{"formula": "Ni6CrTi", "sg": "Pmm2", "xc": "PBEsol+DMFT", "maximum long-time d-shell magnetic moment in the paramagnetic phase [Bohr magnetons]": 1.364, "instantaneous d-shell moment (maximum over sites) [Bohr magnetons]": 2.477, "quasiparticle mass renormalization": 1.866}
{"formula": "C4H8CuN2O4", "sg": "P21/c", "case": "under 2 GPa", "xc": "PBEsol+DMFT", "maximum long-time d-shell magnetic moment in the paramagnetic phase [Bohr magnetons]": 0.808, "instantaneous d-shell moment (maximum over sites) [Bohr magnetons]": 0.912}
{"formula": "BaIrRh2In4", "sg": "R-3m", "case": "+1.5% biaxial strain in the (11-20) plane", "xc": "PBEsol+DMFT", "maximum long-time d-shell magnetic moment in the paramagnetic phase [Bohr magnetons]": 0.066, "instantaneous d-shell moment (maximum over sites) [Bohr magnetons]": 1.141, "quasiparticle mass renormalization": 1.060}
{"formula": "Pb3SnCo8Mn4", "sg": "Pm-3m", "xc": "PBEsol+DMFT", "maximum long-time d-shell magnetic moment in the paramagnetic phase [Bohr magnetons]": 3.631, "instantaneous d-shell moment (maximum over sites) [Bohr magnetons]": 3.763}
{"formula": "Ti3Te4", "sg": "C2/m", "case": "under 4.5 GPa", "xc": "PBEsol+DMFT", "maximum long-time d-shell magnetic moment in the paramagnetic phase [Bohr magnetons]": 0.424, "instantaneous d-shell moment (maximum over sites) [Bohr magnetons]": 1.676, "quasiparticle mass renormalization": 1.348}
{"formula": "Co2AsO6", "sg": "P-31m", "xc": "PBEsol+DMFT", "maximum long-time d-shell magnetic moment in the paramagnetic phase [Bohr magnetons]": 0.417, "instantaneous d-shell moment (maximum over sites) [Bohr magnetons]": 1.317, "quasiparticle mass renormalization": 1.603}
{"formula": "AlFe2Se2", "sg": "I4/mmm", "xc": "PBEsol+DMFT", "maximum long-time d-shell magnetic moment in the paramagnetic phase [Bohr magnetons]": 2.319, "instantaneous d-shell moment (maximum over sites) [Bohr magnetons]": 2.619}
{"formula": "CoRhMnGe", "sg": "F-43m", "xc": "PBEsol+DMFT", "maximum long-time d-shell magnetic moment in the paramagnetic phase [Bohr magnetons]": 3.644, "instantaneous d-shell moment (maximum over sites) [Bohr magnetons]": 3.784}
{"formula": "V3Si5C8", "sg": "P3m1", "xc": "PBEsol+DMFT", "maximum long-time d-shell magnetic moment in the paramagnetic phase [Bohr magnetons]": 0.310, "instantaneous d-shell moment (maximum over sites) [Bohr magnetons]": 1.717, "quasiparticle mass renormalization": 1.244}
{"formula": "Fe5Al2", "sg": "R-3m", "xc": "PBEsol+DMFT", "maximum long-time d-shell magnetic moment in the paramagnetic phase [Bohr magnetons]": 2.199, "instantaneous d-shell moment (maximum over sites) [Bohr magnetons]": 2.533}
{"formula": "GaNi2S3", "sg": "Cm", "case": "Cm ordered phase", "xc": "PBEsol+DMFT", "maximum long-time d-shell magnetic moment in the paramagnetic phase [Bohr magnetons]": 0.327, "instantaneous d-shell moment (maximum over sites) [Bohr magnetons]": 1.073, "quasiparticle mass renormalization": 1.815}
{"formula": "VMn3Ag3S8", "sg": "R-3m", "case": "+1.5% biaxial strain parallel to (0001), zero out-of-plane strain", "xc": "PBEsol+DMFT", "maximum long-time d-shell magnetic moment in the paramagnetic phase [Bohr magnetons]": 3.615, "instantaneous d-shell moment (maximum over sites) [Bohr magnetons]": 3.788}
{"formula": "PdPt4LiSb", "sg": "P4/mmm", "xc": "PBEsol+DMFT", "maximum long-time d-shell magnetic moment in the paramagnetic phase [Bohr magnetons]": 0.044, "instantaneous d-shell moment (maximum over sites) [Bohr magnetons]": 0.724, "quasiparticle mass renormalization": 1.015}
{"formula": "PtFe2V3", "sg": "P3m1", "xc": "PBEsol+DMFT", "maximum long-time d-shell magnetic moment in the paramagnetic phase [Bohr magnetons]": 1.598, "instantaneous d-shell moment (maximum over sites) [Bohr magnetons]": 2.311, "quasiparticle mass renormalization": 2.088}
{"formula": "CdPt2Cr", "sg": "P4/mmm", "case": "-1.2% uniaxial deformation along [110]", "xc": "PBEsol+DMFT", "maximum long-time d-shell magnetic moment in the paramagnetic phase [Bohr magnetons]": 3.420, "instantaneous d-shell moment (maximum over sites) [Bohr magnetons]": 3.680}
{"formula": "C5H10N2NiO8", "sg": "P-1", "case": "under 4 GPa", "xc": "PBEsol+DMFT", "maximum long-time d-shell magnetic moment in the paramagnetic phase [Bohr magnetons]": 1.849, "instantaneous d-shell moment (maximum over sites) [Bohr magnetons]": 1.891}